Simulation summary

crystal	space group	system	functional	remark	result
a-TiO$_2$ with a surface OH coverage of 4.1 per nm²	-	reaction O-H* + Ru(EtCp)2 → O-Ru(EtCp)* + EtCpH (Ru(EtCp)2 = bis(ethylcyclopentadienyl)ruthenium) at a full inhibitor layer of pyridine (bound by pyridine + H* → C5H6N*; 1.4 per nm²), less one molecule per cell,, 1.46 nm² surface unit cell	optB88-vdW//r2SCAN+rVV10	not checked against measurements; one patch of a glass that a learned potential made	transition-state energy relative to the separated reactants 0.56 eV; activation barrier from the adsorbed state 1.69 eV; ΔE‡ shift of the TS level by the inhibitor (inhibited − uninhibited, best site on each) 0.53 eV; final-state energy with products adsorbed, relative to reactants at infinite separation -0.22 eV; reaction energy including product desorption, relative to the separated reactants 0.88 eV
amorphous InGaZnO4 (cooled at 3 K/ps)	-	O atom (bonded to 1 In, 1 Ga and 1 Zn; 3.97 Å from the defect) at interstitial H (charge +1; as a hydroxyl; nearest metals Zn at 2.3 Å, Ga at 2.4 Å, Zn at 2.4 Å, In at 2.6 Å and Zn at 2.7 Å)	DFT (r2SCAN)	not checked against measurements; a learned potential made the glass; without the cell's charged background, about 0.2 eV higher per unit of positive charge; with the core hole its sign may differ	initial-state O 1s core-level shift (CLS) from the mean O binding energy in the defect-free film 0.10 eV; initial-state O 1s core-level binding energy shift relative to the same atom in the defect-free structure 0.35 eV
FeSi-type RuSi	P213	interstitial Co	hybrid DFT (HSE06)	an unsure finite-size correction; a lower state may be missing; a charge may not be stable; this method missed its lab check on levels	0–0 transition energy for hole capture starting from charge state 0 0.39 eV; reorganization energy for hole capture by the q = 0 defect 0.14 eV; mean energy of the phonons coupled to hole capture by a centre of charge 0 34 meV; lower-bound Huang-Rhys factor for capture of a hole by the defect with charge 0 4.0; classical barrier for nonradiative hole capture in charge state 0 0.12 eV; free-to-bound emission peak (radiative hole capture, initial q = 0) 0.25 eV
amorphous Si$_3$N$_4$ with surface densities of 4.3 NH$_2$ and 4.3 NH per nm²	-	Mo(CO)6 adsorbed on a full inhibitor layer of acetylacetone (enol) (bound by Hacac + NH2* → C5H7O2* + NH3; 3.4 per nm²), less one molecule per cell,, 1.16 nm² surface unit cell	transition-state theory on HSE06-D3(BJ)//r2SCAN+rVV10	not checked against measurements; one patch of a glass that a learned potential made; the slab has a lower form; with estimated vibrations	activation energy for molecular desorption from the Arrhenius equation at 250 °C 0.50 eV; decadic logarithm of the molecular desorption rate constant in s⁻¹ at 150 °C 10.4; decadic logarithm of the molecular desorption rate constant in s⁻¹ at 250 °C 11.6; decadic logarithm of the molecular desorption rate constant in s⁻¹ at 350 °C 12.3
Mg-substituted polar orthorhombic Hf$_{0.5}$Zr$_{0.5}$O$_2$ with Mg on 3.12% of cation sites and 1.56% of the O sites vacant to compensate it	-	single-domain (111) epitaxial film at +1% in-plane biaxial strain, single Zr$_{16}$Hf$_{15}$MgO$_{63}$ SQS, 1 ∥ long axis, 3 ∥ polarization defined relative to the fluorite phase	DFT (LDA)	not checked against measurements	second-order elastic constant C11 362 GPa; second-order elastic constant C22 387 GPa; second-order elastic constant C33 384 GPa; second-order elastic constant C23 129 GPa; second-order elastic constant C13 115 GPa; second-order elastic constant C12 143 GPa
MoCl$_5$ on clean CoSi$_2$(111) with a Si-Co-Si trilayer termination	-	intact molecule, surface coverage 0.91 nm^-2	rev-vdW-DF2	at best metastable, as a reacted form is lower in r2SCAN+rVV10	shortest Mo_ads–Si_surf bond distance 2.47 Å
monoclinic HfO$_2$	-	boron in an interstitial position (B$_{i}$), charge 0, spin 1/2, about C1 symmetry, nucleus: Hf with 7 O at 2.06 to 2.36 Å and 1 B at 2.39 Å, 2.39 Å from the atom with the most spin	hybrid DFT (HSE06)	this charge is never the stable one	Voronoi atomic spin population ρ -0.014 electrons; N$_s$↑ − N$_s$↓ in the atom's PAW sphere -0.001 electrons; N$_p$↑ − N$_p$↓ in the atom's PAW sphere -0.001 electrons; integrated d spin density inside the atomic PAW sphere -0.015 electrons
amorphous SiO2 with 4.1 OH per nm²	-	reaction O-H* + Hf(NMe2)4 → O-Hf(NMe2)3* + HNMe2 (Hf(NMe2)4 = tetrakis(dimethylamido)hafnium) at a full inhibitor layer of trimethoxy(propyl)silane (bound by Si(nPr)(OMe)3 + H* → SiC5H13O2* + CH4O; 2.8 per nm²), less one molecule per cell,, 1.45 nm² cell	optB88-vdW//r2SCAN+rVV10	not checked against measurements; one patch of a glass that a learned potential made; the slab has a lower form	transition-state energy relative to the separated reactants -1.17 eV; activation barrier from the adsorbed state 0.07 eV; final-state energy with products adsorbed, relative to reactants at infinite separation -2.10 eV; reaction energy including product desorption, relative to the separated reactants -1.31 eV
breakdown of CH$_2$C(C)CH already adsorbed on ruthenium (0001) into CH$_2$CC* and CH*	-	-	r2SCAN+rVV10//rev-vdW-DF2	not checked against measurements	reaction energy at infinite separation of the adsorbed species -0.60 eV
perovskite-structured CaTiO$_3$	-	(001) film coherently strained to SrVO$_3$, space group P21/m, pseudocubic axes with a ≤ b	PBEsol on r2SCAN+rVV10 geometries	not checked against measurements	mean Born effective charge Z*$_{aa}$ of O -3.14 e; mean Born effective charge Z*$_{bb}$ of O -3.14 e; average c-axis Born charge of oxygen -3.15 e
gas-phase dissociative ionization e⁻ + PMe2 → PMe + CH3⁺ + 2 e⁻	-	-	ωB97M-V//ωB97X-D3(BJ)	not checked against measurements	0 K thermochemical limit for the reaction 12.69 eV
SF4 adsorbed on Si(100)-(2×1), with one H on each dimer atom	-	coverage 0.85 per nm², reacted: split into SF2 (on Si) and 2 × F (on Si), 2 S-F bonds opened	r2SCAN+rVV10	not checked against measurements; other products may be lower	reactive adsorption energy from the gas (negative if exothermic) -2.56 eV
normal-density amorphous SiO$_2$ prepared by bond switching with a single Cu interstitial	-	E$_F$ at midgap	r2SCAN+rVV10 on r2SCAN geometries	not checked against measurements; the glass is a bond-switching model	most stable charge state 1 e
CF$_2$ on 4H-SiC(0001) terminated by one H atom per surface Si atom	-	intact molecule, surface coverage 1.02 nm^-2	r2SCAN+rVV10	at best metastable, as a reacted form is lower in r2SCAN+rVV10	Bader charge on the adsorbate (net, positive for electron loss) -0.01 e; adsorption-induced vacuum level shift -0.05 eV
bare Mo(110)	-	reaction SiMe3* → SiMe2* + Me* (further dissociation; following SiMe3(NMe2) → SiMe3* + NMe2*; the grafted Si is bonded to three Mo of the surface), 1.12 nm² cell	RPBE//r2SCAN+rVV10	not checked against measurements	reaction energy 0.18 eV; reaction energy for forming the product at the most favorable site found -0.15 eV
zinc-blende BP	F$\bar{4}$3m	gallium substituting for boron (GaB), electrically neutral	DFT (r2SCAN)	-	diagonal element of the isotropic on-site force-constant matrix of Ga 20.1 eV/Å²